First-principles data

hexagonal GaN, N vacancy adjacent to Li at the Ga position (V_N–Li_Ga), q = -1 / r2SCAN meta-GGA (remark: the vacancy's electrons may be shared out unevenly) / Bader effective charge of an individual N atom at a distance of 4.1 Å from the defect center -1.61 e